## near-interface O vacancy in SiO₂/4H-SiC(1-100), 0.3 Å into the amorphous SiO2 from interface 2, at a site bonded to 2 Si
TASK results
remark: one site in one model; the same calculation in HSE06 missed its lab check
effective Hubbard correlation energy U of the defect at charge +1: -0.08 eV

## interstitial O in amorphous In-Ga-Zn-O with an In:Ga:Zn atomic ratio of 2:1:3, at a site where it rests at charge 0 as a peroxide ion, with O bonded to In at 2.16 Å, In at 2.25 Å, In at 2.29 Å, and O bonded to Zn at 2.07 Å, Zn at 2.10 Å
DFT-r2SCAN results
remark: a learned potential made the glass; not checked against measurements, and a related check on crystals missed; a single hole may be bound too weakly; one site in one model; includes a lasting rearrangement of the glass; a lower form of another sort isn't counted
effective U parameter (correlation energy): -0.67 eV

## an N vacancy near the interface of Si4O5N2 on Si(001), 1.9 Å into the amorphous Si4O5N2 from interface 2, at a site bonded to 3 Si
DFT-r2SCAN results
remark: one site in one model; the defect moves or rebonds away from this site; a lower state of another sort isn't counted; the same calculation in HSE06 missed its lab check
effective Hubbard correlation energy U of the defect at charge 0: -0.29 eV

## interstitial O₂ molecule in a-InGaO with In:Ga = 1:1, at a site beside a void where it rests at charge 0 as a triplet O2 molecule, with O bonded to no metal, and O bonded to no metal
DFT-r2SCAN results
remark: a learned potential made the glass; not checked against measurements, and a related check on crystals missed; one site in one model
effective U parameter (correlation energy): 0.06 eV

## N on O's site in amorphous InGaZnO4 (cooled at 3 K/ps), at an O site originally bonded to Zn at 1.97 Å, In at 2.10 Å, In at 2.27 Å, In at 2.45 Å
HSE06 (relaxed in HSE06) results
remark: a learned potential made the glass; not checked against measurements, and a related check on crystals missed; one site in one model
effective U parameter (correlation energy): 0.13 eV

## +2 charge state of the peroxide created when holes self-trap in amorphous Ga₂O₃, on atoms within a few Å of an O site at the top of the valence band, originally bonded to Ga at 1.84 Å, Ga at 1.92 Å, Ga at 2.11 Å
HSE06 (relaxed in HSE06) results
remark: a learned potential made the glass; not checked against measurements, and a related check on crystals missed; one site in one model; a lower form of another sort isn't counted
effective U parameter (correlation energy): -0.97 eV

## interstitial H near the a-HfO₂/a-Al₂O₃ interface, 0.3 Å into the amorphous Al2O3 from interface 2, bonded to 1 O at charge +1, bonded to 2 Hf at charge -1
DFT-HSE06 results
remark: one site in one model; not converged with the cell's size; its depth differs with its charge; this method missed its lab check
effective Hubbard correlation energy U of the defect at charge 0: -3.83 eV

## interstitial H near the a-Al₂O₃/a-InGaZn₄O₇ interface, 4.5 Å into the amorphous Al2O3 from interface 1, bonded to 1 O at charge +1, bonded to 2 Al at charge -1
DFT-HSE06 results
remark: one site in one model; this method missed its lab check
effective Hubbard correlation energy U of the defect at charge 0: -3.75 eV

## Si dangling bond with back-bonds to two Si and one Ge near the interface between SiO₂ and Si₀.₇₅Ge₀.₂₅(110) pseudomorphic to Si, 0.9 Å into the Si0.75Ge0.25 from interface 2
TASK results
remark: one site in one model; the same calculation in HSE06 failed its lab check on Si and SiC
effective Hubbard correlation energy U of the defect at charge 0: 1.03 eV

## H interstitial near the interfaces of a Hf₀.₅Zr₀.₅O₂/SiO₂/Si(001) gate stack, 4.8 Å into the amorphous Hf0.5Zr0.5O2 from interface 2, the first interface of SiO2 with Hf0.5Zr0.5O2, bonded to 1 O at charge +1, bonded to 1 Hf + 2 Zr at charge -1
TASK results
remark: one site in one model; the H stays a proton, with its electrons on the stack's own atoms; the same calculation in HSE06 missed its lab check
effective Hubbard correlation energy U of the defect at charge 0: -2.36 eV

## substitutional nitrogen impurity (N_O) in an amorphous oxide of In and Zn in the atomic ratio 1:3, at an O site originally bonded to Zn at 1.98 Å, Zn at 2.03 Å, Zn at 2.04 Å, In at 2.06 Å
DFT-r2SCAN results
remark: a learned potential made the glass; not checked against measurements, and a related check on crystals missed; a single hole may be bound too weakly; one site in one model
effective U parameter (correlation energy): 0.28 eV

## interstitial H near the interface of h-BN on monolayer MoS2, 3.6 Å into the h-BN from interface 2, bonded to 1 N at charge +1, bonded to 2 B at charge -1
r2SCAN+rVV10 results
remark: one site in one model; includes a wider rearrangement of the stack; not converged with the cell's size; the same calculation in HSE06 missed its lab check
effective Hubbard correlation energy U of the defect at charge 0: -1.29 eV